Computed values

At the LAK level, Cu2FeSnS4 (Fmm2) (+3% biaxial strain in the (001) plane) shows a net magnetic moment μ of 0.00 μB/atom.